We ran PBE on ZrTa2IrCo8 in Cm and found that its DOS within ~0.4 eV of E_F is 1.161 states/eV per atom.
We ran HSE06@PBE on NaLuHf2O6 in Pmm2 and found that its computed band gap is 4.75 eV.
When MgZnO2 in Pmn21 (+2% uniaxial strain along [010]) is calculated with PBE+D3(BJ), the strain energy per atom is 0.783 meV per atom and the applied uniaxial stress (σ > 0 for tension) is 1.162 GPa.
We ran r²SCAN on Sr2WMoO6 in Fm-3m and found that its formation energy per atom is -2.64 eV atom⁻¹.